Calculated properties

r²SCAN+SOC run on MoTa₃W₃ (space group R3m, no. 160) finished: density of states within about 0.4 eV of the Fermi level = 0.610 states/eV per atom
DFT (LDA) run on TiBr2 (space group Cm) finished: computed band gap = 0.64 eV
MACE-MPA-0 (machine-learned potential) run on Zr3PdAu2Zn3 (space group P-62m) finished: lowest optical phonon at the zone centre (negative if imaginary) = 70.96 cm⁻¹
r²SCAN+rVV10 run on V2CoRu (space group P4/mmm) finished: density of states within about 0.4 eV of the Fermi level = 0.786 states/eV per atom, spin polarisation near the Fermi level = 55.77 %, largest spin moment on one atom = 1.539 μB
DFT-PBEsol run on chalcopyrite copper gallium sulfide, Bi_S, site fraction 1/16 (remark: doubtful) finished: net spin moment of the cell = 0.103 μB, largest spin moment on one atom = 0.019 μB
DFT-PBEsol run on orthorhombic lanthanum tantalate, Ce_Ta, site fraction 1/4 finished: substitution energy = 2.43 eV
hybrid DFT (HSE06) run on La₃NPSb (space group P2₁/m, no. 11), (001) slab, 9.2 Å thick layer finished: computed band gap = 0.44 eV
DFT-PBEsol run on AlMg₃Zn₈ (space group Cm, no. 8), neutral Al_Mg (next to 1 Al, 3 Mg and 12 Zn), 36 atoms/cell finished: density of states within about 0.4 eV of the Fermi level = 0.299 states/eV per atom
SevenNet-0 (machine-learned potential) run on AlAs₂Ga₂InP₂ (space group Fmm2, no. 42) finished: shear modulus (Hill average) = 29.32 GPa, Young's modulus (Hill average) = 76.75 GPa, energy of mixing from Ga3AlP2As2 and In3AlP2As2 in the Fmm2 structure = 5.813 meV/atom, Poisson's ratio (Hill average) = 0.309, Vickers hardness (empirical estimate) = 4.427 GPa, longitudinal speed of sound in a polycrystal = 4.921 km/s
DFT (r2SCAN) run on AgGeRhS₄ (space group Imma, no. 74), Sb_S (next to 1 Ag, 1 Ge and 2 Rh), site fraction 1/16 finished: computed widest gap near the Fermi level = 0.266 eV, computed gap between filled and empty levels = 0.000 eV
DFT (r2SCAN) run on Ti2Co3Ge (space group P63/mmc), Al substituting for Ge, 1 in 6 finished: substitution energy = 0.28 eV
DFT-PBEsol run on Heusler Au₂GdIn, neutral Gd_In, 32 atoms/cell finished: density of states within about 0.4 eV of the Fermi level = 0.625 states/eV per atom, spin polarisation near the Fermi level = -34.25 %, net spin moment of the cell = 63.67 μB, largest spin moment on one atom = 6.996 μB